Calculations on orthorhombic Cd$_4$LaCa (Imm2, no. 44) with r2SCAN yield a calculated band gap of 0.0 eV.